DFT results

| Compound | Symmetry | Functional | Remark | Energy of mixing from AlSb and InSb in the F-43m structure [meV/atom] |
|---|---|---|---|---|
| ordered Al$_{0.25}$In$_{0.75}$Sb | P-43m | HSE06 | doubtful: it includes the strain energy of another functional's geometry | 5.235 |
| ordered Al$_{0.75}$In$_{0.25}$Sb | P-43m | HSE06 | doubtful: it includes the strain energy of another functional's geometry | 6.253 |